Simulation summary

With DFT-PBEsol, we obtain for Cs6Na2Pb7Sb (Cm) (middle pair) a computed electronic gap between occupied and empty levels of 0.000 eV.

Calculations on a (001)-oriented film of Pt$_2$Ta (~8 Å thick ({11-20} of the parent hexagonal lattice), outermost Ta replaced by V) with DFT-PBEsol yield a mean distance to the closest neighbouring atom of 2.541 Å, a thickness between the outermost atoms of 6.966 Å and a minimum distance d$_{min}$ from a substitution site to any atom in the rest of the slab of 2.469 Å.

With DFT (r2SCAN), we obtain for La2CrGa6 (Fm-3m) (remark: not the ground state) a spin polarization near E$_F$ of -19.37 % and a largest local magnetic moment (spin contribution) of 3.272 Bohr magnetons.

Calculations on Bi on the Se site in B3 BeSe (1 in every 27 substituted) with mBJ yield a net spin magnetic moment per cell of 1 Bohr magnetons and a largest local magnetic moment (spin contribution) of 0.459 Bohr magnetons.

Calculations on a (001)-oriented surface of GaAgOS (P2$_1$/c) (film thickness 11.6 Å) with DFT (r2SCAN) yield a conduction band minimum below the vacuum level of 4.39 eV.

With DFT-PBEsol, we obtain for a (110)-oriented surface of LaMg$_4$Ca$_3$ (P4/mmm) (film thickness 5.5 Å) a work function φ of 3.06 eV.

With DFT (r2SCAN), we obtain for V substituting for Zn (site 2 of 4) in Cd3HgZn4Te8 (R3m) (1 in 12) an a of 4.483 Å, a cell length c of 88.14 Å, a mean dopant–neighbour distance over the 4 closest atoms of 2.753 Å and a lattice volume change on a per-atom basis of 0.429 %.

Calculations on a (10$\bar{1}$0)-oriented surface of Cu$_7$Ni$_2$ (P$\bar{3}$1m) (film thickness 3.7 Å) with EAM (force field) yield a surface formation energy of 2.51 J/m2.

With hybrid DFT (HSE06), we obtain for a (101)-oriented surface of W$_5$Ta$_4$ (I4/mmm) (film thickness 12.1 Å) a work function φ of 3.93 eV.

With DFT (r2SCAN), we obtain for Cd substituting for Si in β-Y2Si2O7 (C2/m) (1 in 6) a substitution energy E$_{sub}$ of 11.14 eV.

With HSEsol, we obtain for a neutral N interstitial defect in InPd$_6$Sb (P$\bar{6}$m2) (24-atom simulation cell) a density of states within about 0.4 eV of the Fermi energy of 0.301 states/eV per atom.

Calculations on a (11$\bar{2}$0)-oriented surface of NbHfVC$_3$ (P3m1) (film thickness 7.8 Å) with hybrid DFT (HSE06) yield a density of states within about 0.2 eV of the Fermi energy of 0.236 states/eV per atom.

With hybrid DFT (HSE06), we obtain for a (10$\bar{1}$1)-oriented surface of SrO (P6$_3$/mmc) (film thickness 9.0 Å) a surface formation energy of 0.98 J/m2.

With MACE-MPA-0 (machine-learned potential), we obtain for Cu substituting for Au in Nb2AuC (R-3m) (1 in 7) a substitution energy E$_{sub}$ of 0.73 eV.

Calculations on a neutral Sc-on-Sb antisite (site 2 of 5) in ScSb5Se3Te6 (P1) (30-atom cell, from the pure elements) with DFT (LDA) (remark: doubtful: it includes the strain energy of another functional's geometry) yield an E$_{form}$ of -2.90 eV.

Calculations on the (010) surface of FeZn2 (Cmcm) (13.9 Å film) with PBEsol+DMFT yield a largest local d moment surviving at long times in the paramagnet of 1.581 Bohr magnetons, a max. d-shell μ$_{inst}$ of 2.173 Bohr magnetons and a quasiparticle mass enhancement of 3.432.

With DFT (r2SCAN), we obtain for a neutral In-on-Hf antisite in InAuHf (I4/mmm) (30-atom simulation cell) a mean radial displacement of the defect's first coordination shell (positive outward) of 0.005 Å and a largest host-atom relaxation distance of 0.079 Å.

With LAK, we obtain for Au on the Ti site in LiNbO3-type TiMgO$_3$ (1 in every 8 substituted) a computed maximum gap around the Fermi energy of 1.576 eV and a computed electronic gap between occupied and empty levels of 0.000 eV. In experiments on undoped TiMgO3 (geikielite, R-3), the band gap is 3.7 eV.

With SOGGA11, we obtain for SnGa$_5$Ti$_4$ (P4/m) a density of states within about 0.4 eV of the Fermi energy of 0.546 states/eV per atom.

With DFT (r2SCAN), we obtain for a (110)-oriented surface of SnRbCl$_2$I (P$\bar{1}$) (film thickness 18.4 Å) a surface formation energy of 0.11 J/m2.

With DFT (r2SCAN), we obtain for Ta substituting for W (next to 2 Ge and 8 Si) in WMoGeSi3 (P4/mmm) (1 in 8) a substitution energy E$_{sub}$ of -0.35 eV.

With hybrid DFT (HSE06), we obtain for Sb on the Si site (site 6 of 6) in Si$_8$CGe$_7$ (Cm) (1 in every 24 substituted) a computed maximum gap around the Fermi energy of 0.493 eV and a computed electronic gap between occupied and empty levels of 0.000 eV.

Calculations on Zr2Sn (I4/mcm) with hybrid DFT (HSE06) (remark: doubtful: it includes the strain energy of another functional's geometry) yield a ΔE$_f$ of -0.54 eV per atom.

With MACE-MPA-0 (machine-learned potential), we obtain for Sn on the Al site in Al$_2$NiPtCo$_4$ (C2/m) (1 in every 8 substituted) a substitution energy E$_{sub}$ of 1.37 eV.

Calculations on Nb2VO6 (C2/m) with hybrid DFT (HSE06) yield a D$_{calc}$ of 4.912 g cm⁻³, a mean distance to the closest neighbouring atom of 1.876 Å, an a of 9.859 Å, a unit-cell edge length b of 3.719 Å, a cell length c of 6.824 Å and a lattice angle β of the conventional cell of 116.0 degrees.

Calculations on a neutral vacancy on the S sublattice (3-fold site) in CuHf$_4$S$_8$ (I$\bar{4}$m2) (26-atom cell, chemical potentials of the pure elements) with DFT-PBEsol yield an E$_{form}$ of 4.10 eV.

Calculations on Ga on the Ge site (next to 1 Ge and 3 Sn) in Sn$_2$Ge$_3$C (Cm) (1 in every 18 substituted) with DFT-PBEsol yield a density of states within about 0.4 eV of the Fermi energy of 0.107 states/eV per atom.

Calculations on Be2FeRuSi2 (Amm2) with SevenNet-0 (machine-learned potential) yield a ΔH$_{mix}$ relative to BeRuSi (I4mm) and BeFeSi (I4mm) of 62.30 meV per atom.

With DFT (r2SCAN), we obtain for InBa$_5$Si$_2$ (I4/mcm) a density of states within about 0.4 eV of the Fermi energy of 0.810 states/eV per atom.

With DFT (LDA), we obtain for Pb on the Al site in AlFe$_3$ (Fm$\bar{3}$m) (25% Pb substitution) a density of states within about 0.4 eV of the Fermi energy of 0.972 states/eV per atom, a spin polarization near E$_F$ of -18.71 %, a net spin magnetic moment per cell of 22.55 Bohr magnetons and a largest local magnetic moment (spin contribution) of 2.452 Bohr magnetons.

With hybrid DFT (HSE06), we obtain for a neutral Ni-on-Zn antisite in Zn$_2$Ni$_4$La (I4/mmm) (28-atom cell, chemical potentials of the pure elements) (remark: doubtful: it includes the strain energy of another functional's geometry) an E$_{form}$ of 0.62 eV.

With DFT (r2SCAN), we obtain for a neutral Zn-on-Pd antisite in ZnPdSrGe$_2$ (I$\bar{4}$m2) (25-atom simulation cell) a mean radial displacement of the defect's first coordination shell (positive outward) of 0.025 Å and a largest host-atom relaxation distance of 0.040 Å.